Computed values

When the (1 1 0) surface of K₂LaO₆At (No. 225) (d_slab = 9.2 Å) is calculated with PBEsol (remark: doubtful: the gap is so narrow that the bands may be crossed or inverted), the calculated Eg is 0.11 eV.
When B₃PN₂ (No. 63) is calculated with HSE06, the calculated Eg is 1.46 eV.
When the (0 0 1) surface of YIr₄Ga₆ (No. 121) (d_slab = 13.8 Å) is calculated with r2SCAN+SOC, the calculated Eg is 0.00 eV.
When Pb₄CdSeS₂Te₂ (No. 12) is calculated with HSE12, the calculated Eg is 1.25 eV.
We ran HSE06 on the (1 1 0) surface of ordered SrMg₀.₅Zn₀.₅ (No. 225) (d_slab = 11.2 Å) and found that its calculated Eg is 0.00 eV.
We ran rev-vdW-DF2 on the (1 1 1) surface of Rb₂PdF₆ (No. 225) (d_slab = 19.8 Å) and found that its calculated Eg is 2.50 eV.
In experiments on ScNi2B2C (I4/mmm), the band gap is 0 eV (a metal, no gap). When scandium nickel borocarbide (ScNi₂B₂C) (No. 139) is calculated with PBEsol, the calculated Eg is 0.00 eV.
We ran PBEsol on CGe₃ (No. 59) and found that its calculated Eg is 0.00 eV.